First-principles data

We ran RPBE//rev-vdW-DF2 on P* on Rh(111) (remark: the same calculation in rev-vdW-DF2 missed its lab check) and found that its formation energy relative to PH3(g) and H2(g) is -1.78 eV.

We ran rev-vdW-DF2 on CH3NCH adsorbed on RhSi(011) (MnP type, b < a < c setting) with Si termination (remark: this method missed its lab check) and found that its formation energy (gas-phase references: CH4, NH3, H2) is 1.87 eV.

When amorphous indium gallium oxide (In:Ga = 1:1 in atomic ratio) with interstitial fluorine (mean over sites, Fermi level at the conduction band minimum, against ½F2) is calculated with DD-PBE0 (remark: a learned potential made the glass; not checked against measurements), the E^f (q = -1) is -3.42 eV.

When a substitutional fluorine impurity (F_O) in amorphous InGaZnO4 (at an O site originally bonded to Ga at 1.93 Å, Zn at 1.95 Å, Ga at 1.97 Å, Fermi level at the conduction band minimum, against ½F2 and ½O2) is calculated with DD-PBE0 (remark: a learned potential made the glass; not checked against measurements; one site in one model), the E^f (q = +1) is -1.32 eV.